Computed values

We ran LC-ωPBE-D3(BJ)/SMD//B3LYP-D4 on HF2⁻-induced Si–O bond scission in Si(CH3)3–OH (low-k OSG cluster model) in aqueous solution (adduct-free direct pathway, 1 M etchant, 3 added explicit waters) (remark: this method missed its lab check) and found that its Gibbs energy barrier at 25 °C (largest rise from the reactants or any minimum reached first) is 82.4 kJ/mol and its log10 of the Eyring rate per bond in s⁻¹ (25 °C, 1 mol/L of etchant) is -1.6.
We ran PBE0-D3(BJ)/SMD//B3LYP-D4 on the wet-etch step in which aqueous OH⁻ breaks the Si-H bond of SiGe (modeled as the cluster SiH2(GeH3)-H) (extra explicit waters: 3, etchant: 1 M, mechanism: associative) (remark: this method missed its lab check) and found that its Gibbs energy barrier at 25 °C (largest rise from the reactants or any minimum reached first) is 66.3 kJ/mol and its log10 of the Eyring rate per bond in s⁻¹ (25 °C, 1 mol/L of etchant) is 1.2.
We ran ωB97M-V/C-PCM//B3LYP-D4 on the aqueous cleavage of the Ge-Si bond of Ge(SiH3)2(OH)-SiH3 (a cluster model of SiGe) by HF2⁻ (3 further explicit waters, etchant at 1 mol/L, direct path with no adduct) (remark: this method missed its lab check; a structure keeps a stray imaginary mode; ωB97M-V's barriers for Ge and SiGe are far above those from measured etch rates) and found that its Gibbs energy barrier at 25 °C (largest rise from the reactants or any minimum reached first) is 158.7 kJ/mol and its log10 of the Eyring rate per bond in s⁻¹ (25 °C, 1 mol/L of etchant) is -15.0.
We ran ωB97M-V/SMD//B3LYP-D4 on the breaking of the Ge-O bond in a cluster model of GeO2, GeCl2(OH)-OGeH3, by aqueous H2O2 along a pathway that preserves the latter's O-O bond (extra explicit waters: 3, etchant: 1 M, mechanism: associative) (remark: this method missed its lab check) and found that its Gibbs energy barrier at 25 °C (largest rise from the reactants or any minimum reached first) is 55.2 kJ/mol, its log10 of the Eyring rate per bond in s⁻¹ (25 °C, 1 mol/L of etchant) is 3.1 and its log10 of the second-order Eyring rate constant per bond in L mol⁻¹ s⁻¹ (25 °C, dilute limit) is 3.1.
When Ge-H bond breaking in GeH3-H (etch species: HF2⁻, solvent: water) (adduct-free direct pathway, 1 M etchant, 3 added explicit waters) is calculated with DLPNO-CCSD(T)/CBS//B3LYP-D4 plus ωB97M-V/SMD solvation (remark: this method missed its lab check; ωB97M-V's barriers for Ge and SiGe are far above those from measured etch rates), the Gibbs energy barrier at 25 °C (largest rise from the reactants or any minimum reached first) is 145.0 kJ/mol and the log10 of the Eyring rate per bond in s⁻¹ (25 °C, 1 mol/L of etchant) is -12.6.
We ran ωB97M-V/SMD//B3LYP-D4 on the reaction of NH2OH, via its O atom, with the WO3 cluster model WO2(OH)-OWO2OH that breaks the W–O bond in aqueous solution (3 extra explicit H2O, [etchant] = 1 M, incoming ligand coordinates to the metal first) (remark: this method missed its lab check; rough, as its top isn't a saddle; B3LYP-D4 and ωB97M-V disagree, so the saddle may be misplaced; the metal has fewer neighbors than in many solids, so may react far more easily than its film; the metal may hold too few waters; ωB97M-V's barriers on metals are below measured ones; forms with a further bridge, which can be much lower, were left out) and found that its Gibbs energy barrier at 25 °C (largest rise from the reactants or any minimum reached first) is 72.5 kJ/mol and its log10 of the Eyring rate per bond in s⁻¹ (25 °C, 1 mol/L of etchant) is 0.1.
When the aqueous oxidation of the Si-Si bond of SiF-Si across the dimer of a nine-atom cage cut from Si(100) and capped with H (a cluster model of silicon) by HO2⁻ (multistep oxidation in 1 M etchant with 3 extra explicit solvent waters) is calculated with ωB97M-V/C-PCM//B3LYP-D4 (remark: this method missed its lab check), the Gibbs energy barrier at 25 °C (largest rise from the reactants or any minimum reached first, even off the path) is 61.3 kJ/mol and the log10 of the Eyring rate per bond in s⁻¹ (25 °C, 1 mol/L of etchant) is 2.0.
When the breaking of the Si-O bond in Si(OH)3-OH with H2F3⁻ as the aqueous etching species (extra explicit waters: 3, etchant: 1 M, mechanism: associative, path: alternative to the lowest found) is calculated with r2SCAN-D4/SMD//B3LYP-D4 (remark: this method missed its lab check), the Gibbs energy barrier at 25 °C (largest rise from the reactants or any minimum reached first) is 40.3 kJ/mol.